Simulation summary

| crystal | symmetry | case | measured | functional | remark | result |
|---|---|---|---|---|---|---|
| loss of one H atom from adsorbed CH3C(CH)CH3 to the surface, forming CH3C(C)CH3* and H*, on Al-terminated Al3Ti(110) | - | - | - | harmonic transition-state theory on optB88-vdW//rev-vdW-DF2 | the same calculation in rev-vdW-DF2 missed its lab check on barriers | log10 of the forward rate constant in s⁻¹ (200 °C) 9.1; log10 of the forward rate constant in s⁻¹ (300 °C) 9.8; log10 of the forward rate constant in s⁻¹ (400 °C) 10.3; log10 of the backward rate constant in s⁻¹ (300 °C, per site at unit coverages) 10.4 |
| triclinic ordered Hf0.5Zr0.5O2 | P-1 | P replacing Hf (P_Hf), chemically ordered alloy | - | r2SCAN with HSE06 band edges | the host's gap may be too narrow; this method missed its lab check | transition level above valence band (+1/-1) 3.16 eV; transition level below conduction band (+1/-1) 2.21 eV |
| La-doped wurtzite Al0.67Sc0.33N with La on 8.33% of cation sites | - | (0001) film, εxx = εyy = +2%, single SQS cell (Al28Sc16La4N48), single ferroelectric domain | - | DFT (r2SCAN) | the same calculation in r2SCAN+rVV10 missed its lab check | piezoelectric constant d33,f of a clamped film (along its normal) 15.95 pm/V |
| Σ5 (001) twist grain boundary in fcc Ir | - | - | - | DFT (PBEsol) | not checked against measurements | work of separation 5.15 J/m² |
| O_i defect in amorphous In-Ga oxide, cation ratio In:Ga = 2:1 | - | at a site where it rests at charge 0 as a peroxide ion, with O bonded to In at 2.18 Å, In at 2.23 Å, In at 2.26 Å, and O bonded to In at 2.17 Å, In at 2.43 Å, In at 2.56 Å | - | hybrid DFT (HSE06) | a learned potential made the glass; not checked against measurements, and a related check on crystals missed; a single hole may be bound too weakly; one site in one model | transition level below conduction band (0/-1) 0.31 eV; transition level below conduction band (-1/-2) 1.23 eV; transition level above valence band (0/-1) 2.25 eV; transition level above valence band (-1/-2) 1.33 eV |
| platinum (111) surface with adsorbed NH2 | - | surface cell area 1.29 nm² | - | rev-vdW-DF2 | - | work function (6.2 per nm²) 3.24 eV; mean Bader charge per adsorbate (6.2 per nm²) -0.22 e; work function (9.3 per nm²) 3.89 eV; mean Bader charge per adsorbate (9.3 per nm²) -0.23 e; work function (10.9 per nm²) 4.04 eV; mean Bader charge per adsorbate (10.9 per nm²) -0.23 e |
| C interstitial at SiO2/4H-SiC interfaces on the two polar faces | - | 0.6 Å into the amorphous SiO2 from interface 2, the C face, (000-1), of 4H-SiC against SiO2, bonded to 1 C + 2 O at charge +2, bonded to 1 C + 1 H + 1 O + 1 Si at charge -2 | - | hybrid DFT (HSE06) | one site in one model; this method missed its lab check | isotropic O-17 hyperfine coupling of the atom with the most spin (charge state +1) -33.5 MHz |
| a free-standing (111) film of 5 cation layers cut from polar orthorhombic (Pca21) ZrO2 | - | polar axis c, with 1 × (F⁻ added on the positive face and H⁺ added on the negative face) per 46 Å² cell | - | r2SCAN+rVV10 | not checked against measurements | surface energy (mean of both faces, relative to the crystal and free HF at 0 K) 1.08 J/m²; energy relative to the bulk monoclinic (P21/c) phase and free HF at 0 K 344.4 meV per cation; energy of the crystal that it was cut from relative to the bulk monoclinic (P21/c) phase 34.8 meV per cation; energy change from the bare film (per pair of charges put on the faces, taking up HF, negative if favorable) -2.882 eV |
| amorphous phase of In-Ga-Zn-O with 1:4:1 cation stoichiometry | - | O atom (of those within 4 Å) whose 1s level changes most at interstitial H (charge -1) | - | DFT (r2SCAN) | such values missed their lab check; a learned potential made the glass; some sites include a lasting rearrangement of the glass; most sites probably have a lower form | size of the quadrupole coupling C_Q of ¹⁷O (mean over 8 sites) 5.14 MHz; size of the quadrupole coupling C_Q of ¹⁷O (lowest of 8 sites) 3.65 MHz; size of the quadrupole coupling C_Q of ¹⁷O (highest of 8 sites) 5.81 MHz; scatter (1σ) of the size of the quadrupole coupling C_Q of ¹⁷O (over 8 sites) 0.68 MHz |
| tetragonal (P42/nmc) Hf0.5Zr0.5O2:Y with Y at a cation-site fraction of 6.25% and compensating V_O at an O-site fraction of 1.56% | - | epitaxially strained to the (111) plane of the polar phase at -2% biaxial strain, in its own lowest-energy orientation, single Hf15Zr15Y2O63 SQS | - | HSE06 on r2SCAN+rVV10 geometries | not checked against measurements; the tetragonal cell is distorted, and is tetragonal only on average | calculated band gap (counting any defect levels) 5.82 eV |
| the aqueous equilibrium [Ga(H2O)6]³⁺ + NO3⁻ ⇌ [Ga(NO3)(H2O)5]²⁺ + H2O | - | ligand, in any protonation state: nitrate | - | DLPNO-CCSD(T)/CBS//B3LYP-D4 plus ωB97M-V/SMD solvation with no outer waters | the same calculation in ωB97M-V/SMD missed its lab check; the method's mean absolute error on like measurements is 9.5 log units | log10 of the binding constant at 25 °C 4.3 |
| reaction cyclo[CH(Si)CHCHCHCH]* → (Cp)* + Si* on Si-terminated hexagonal MoSi2(10-11) | - | - | - | rev-vdW-DF2 | not checked against measurements | reaction energy (each species adsorbed separately) 0.65 eV |
| [MoCl(OH)2(H2O)3](aq) | - | S = 3/2 state in an octahedral environment | - | B3LYP-D4/C-PCM with no outer waters | - | O-H bond length of the most positive H 0.972 Å; zero-point energy 259.9 kJ/mol; coordination number of Mo 6 |
| amorphous SiO2 surface with OH at an areal density of 4.1 nm⁻² | - | intact adsorbed Si(nPr)Cl3, adsorbate coverage of 0.69 per nm² | - | r2SCAN on r2SCAN+rVV10 geometries | one small patch, and a learned potential made the glass; the surface is metastable, as it has a lower form | shift of the vacuum level by the adsorbate (relative to the adsorbate-free surface) 0.29 eV |
| beta-Si3N4 | P63/m | interstitial O (O_i), charge -1, spin 1/2, about Cs symmetry, nucleus: N with 3 Si at 1.70 to 1.77 Å, 2.52 Å from the atom with the most spin, mean of 2 alike | - | hybrid DFT (HSE06) | this charge is never the stable one | isotropic ¹⁴N hyperfine coupling a -1.35 MHz; axial ¹⁴N hyperfine coupling b (A∥ = a + 2b) 0.30 MHz; quadrupole coupling eQVzz/h of ¹⁴N -2.57 MHz; field-gradient asymmetry η 0.12; net spin on the atom (in its Voronoi cell) -0.001 electrons |
| amorphous phase of In-Ga-Zn-O with 3:1:1 cation stoichiometry | - | O atom (bonded to 1 In, 1 Ga and 2 Zn at 1.89 to 2.23 Å), no defects, quench #3 | - | r2SCAN with semicore states | such values missed their lab check; a learned potential made the glass | quadrupole coupling C_Q of ¹⁷O -1.96 MHz |
| AlHI2* → AlHI* + I* on the Al-terminated θ-CuAl2(001) surface | - | - | - | r2SCAN+rVV10//rev-vdW-DF2 | the same calculation in rev-vdW-DF2 missed its lab check | activation barrier from the adsorbed reactant 0.29 eV; energy of the transition state relative to the gas-phase reactant -1.88 eV |
| yttrium aluminum garnet (Y3Al5O12) | - | Mo replacing Al (Mo_Al), at the 16a Wyckoff position with 6 O nearest neighbours, average distance 1.92 Å | - | DD-RSH-CAM | less sure for a partly filled d or f shell; the host's gap may be too wide | transition level above valence band (+3/+2) 2.26 eV; transition level below conduction band (+3/+2) 5.83 eV; transition level above valence band (+2/+1) 3.29 eV; transition level below conduction band (+2/+1) 4.80 eV; transition level above valence band (+1/0) 4.45 eV; transition level below conduction band (+1/0) 3.64 eV |
| H-covered Si(001)-2×1, with one Ge atom just under the site | - | reaction PH3(g) + H* → PH2* + H2(g) (exchange with a surface group; the two bonds swap partners) at a surface Si atom, 2.36 nm² cell | - | RPBE//r2SCAN+rVV10 | not checked against measurements | activation barrier (from the adsorbed state) 2.07 eV; transition-state energy (relative to the separated reactants) 2.27 eV; reverse barrier (from the adsorbed products) 2.32 eV; overall barrier (largest rise from any state to a later one, desorption included) 2.27 eV |
| w-AlN | - | Ge replacing Al (Ge_Al), 1E20 defects/cc, defect charge -1, free-carrier scattering off | - | r2SCAN + T-matrix and Boltzmann transport | this method missed its lab check on dopants that give free carriers | mean phonon-defect scattering rate from the mass change alone (2 THz) 0.38 ns⁻¹; mean phonon-defect scattering rate from the mass change alone (3 THz) 2.5 ns⁻¹; mean phonon-defect scattering rate from the mass change alone (4 THz) 13 ns⁻¹; mean phonon-defect scattering rate from the mass change alone (6 THz) 160 ns⁻¹; mean phonon-defect scattering rate from the mass change alone (8 THz) 60 ns⁻¹; mean phonon-defect scattering rate from the mass change alone (12 THz) 55 ns⁻¹ |
| hexagonal Ta2AlC | P63/mmc | Ru replacing C (Ru_C) | - | DFT (r2SCAN) | - | Bader charge of Ru -1.05 e; magnetic moment of Ru 0.0 μB; relaxation volume 16.0 Å³; shortest Ru-C distance 2.30 Å; shortest Ru-Ta distance 2.32 Å |
| amorphous InGaZnO4 of low density (5.24 g/cm³) | - | In atom (bonded to 5 O; 3.77 Å from the defect) at an O vacancy holding one H (charge +1; as H on metal; the missing O was bonded to 1 In, 1 Ga and 1 Zn; nearest metals Ga at 1.6 Å, Zn at 2.1 Å, In at 2.5 Å, Zn at 3.0 Å and In at 3.6 Å) | - | LAK on r2SCAN geometries | such values missed their lab check, which had only other elements; a learned potential made the glass | quadrupole coupling C_Q of ¹¹⁵In 195 MHz |
| bare α-Al2O3(0001) | - | Cl atom (bonded to Al of the surface) of reacted BCl3 (split into BCl2 (on Al and O) and Cl (on Al)), coverage 0.73 per nm² | - | PBEsol ΔSCF on r2SCAN+rVV10 geometries | not checked against measurements; other products may be lower | core-level Cl 2p3/2 binding-energy shift (relative to Cl bonded to B in gaseous BCl3) -3.52 eV |
| amorphous In-Ga-Zn oxide (In:Ga:Zn = 5:1:3) | - | O atom (bonded to 1 In and 2 Zn; 3.46 Å from the defect) at an O vacancy (charge 0; the missing O was bonded to 1 Ga and 2 Zn; nearest metals Ga at 1.6 Å, Zn at 1.7 Å, Zn at 1.7 Å, Zn at 3.0 Å and Zn at 3.2 Å) | - | HSE06 on r2SCAN geometries | such values missed their lab check; a learned potential made the glass | quadrupole coupling C_Q of ¹⁷O -2.06 MHz |
| single gas-phase pair of neutral H and Al atoms | - | lowest-energy electronic solution found, vs. two non-interacting atoms | - | scalar-relativistic Hartree-Fock | not checked against measurements | interaction energy (0.6 Å apart) 34.24 eV; interaction energy (0.7 Å apart) 21.97 eV; interaction energy (0.8 Å apart) 13.49 eV; interaction energy (0.9 Å apart) 7.761 eV; interaction energy (1 Å apart) 3.935 eV; interaction energy (1.1 Å apart) 1.420 eV |
| rutile TiO2/ZrO2 (100) superlattice | - | 1 and 1 cation planes in turn, stress-free, space group Cmc21, the ideal rutile cell's axes | - | DFT (PBEsol) | the same calculation in PBEsol on the r2SCAN+rVV10 structure missed its lab check | optical permittivity along a 5.70; optical permittivity along b 5.70; optical permittivity along c 6.06 |
| gaseous W(NtBu)2(NMe2)⁺ | - | singlet, cation of: bis(tert-butylimido)(dimethylamido)tungsten | - | ωB97X-D3(BJ) | - | Hirshfeld charge on the W atom 0.87 e; Hirshfeld charge on each tert-butylimido ligand -0.01 e; Hirshfeld charge on the dimethylamido ligand 0.15 e |
| adsorbed CH3NHCH2C on Ni(111) | - | - | - | rev-vdW-DF2 | - | shortest bond from adsorbate C to surface Ni 1.83 Å; shortest bond from adsorbate N to surface Ni 2.08 Å; C-C bond length within the adsorbate 1.50 Å; longest C-N bond length within the adsorbate 1.51 Å |
| zinc-blende GaAs | F-43m | Zn replacing Ga (Zn_Ga) | GaAs (F-43m): defect level above the valence band = 0.031 eV (for Zn, shallow acceptor); GaAs (zincblende, F-43m): defect level above the valence band = 0.031 eV (for Zn, acceptor) | DD-RSH-CAM + a hydrogenic model with r2SCAN's band mass | spin-orbit coupling matters here, and is left out; this method missed its lab check | transition level above valence band (0/-1) 0.03 eV; transition level below conduction band (0/-1) 1.54 eV |
| CHC(CF3)O(ads) → CHC(CF2)O(ads) + F(ads) on the Cu(111) surface | - | - | - | harmonic transition-state theory on RPBE//rev-vdW-DF2 | - | log10 of the forward rate constant in s⁻¹ (200 °C) -1.3; log10 of the forward rate constant in s⁻¹ (300 °C) 1.2; log10 of the forward rate constant in s⁻¹ (400 °C) 2.9; log10 of the backward rate constant in s⁻¹ (300 °C, per site at unit coverages) 9.5 |
| amorphous phase of In-Ga-Zn-O with 1:1:2 cation stoichiometry | - | O atom (bonded to 2 Ga and 1 Zn at 1.80 to 2.07 Å), no defects, quench #2 | - | DFT (r2SCAN) | such values missed their lab check; a learned potential made the glass | quadrupole coupling C_Q of ¹⁷O 4.63 MHz; field-gradient asymmetry η 0.69 |
| Si-terminated TaSi2(10-12) with an adlayer of SiF | - | surface cell area 1.53 nm² | - | r2SCAN+rVV10//rev-vdW-DF2 | not checked against measurements; the surface itself rearranges; at best metastable in rev-vdW-DF2 | mean formation energy per adsorbate (12.4 per nm², against HF(g), SiH4(g) and H2(g)) -1.28 eV |